N<sub>2</sub>V<sub>3</sub> [No. 167] by BEEF-vdW => electronic density of states near the Fermi level (within about 0.4 eV) 0.717 states/eV per atom
Ba6RhSb2 [P31m] by HSE06 => electronic density of states near the Fermi level (within about 0.4 eV) 0.696 states/eV per atom
BaO<sub>3</sub>Sc [No. 221], point defect Hf<sub>Sc</sub>, 1 in 8 by AM05 => electronic density of states near the Fermi level (within about 0.4 eV) 0.936 states/eV per atom
Au<sub>2</sub>RhSc [No. 139], point defect Hf<sub>Sc</sub>, 1 in 9 by SOGGA => electronic density of states near the Fermi level (within about 0.4 eV) 0.444 states/eV per atom